DFT results

α-cristobalite SiO2(101) with 4.9 single silanols per nm², band of the torsion of OH bonded to Hf (one mode per cell) at the reacting site before the step Hf-O-H* + Hf(NMe2)4 → Hf-O-Hf(NMe2)3* + HNMe2 (earlier: HfCl4 binds at O-H and loses Cl as HCl, then H2O replaces the grafted group's Cl with OH, releasing HCl (three times)), 1.6 nm² cell by rev-vdW-DF2 (remark: not checked against measurements; less sure, as it couples to atoms that were held) -> infrared band strength per cell for out-of-plane polarisation 18 km/mol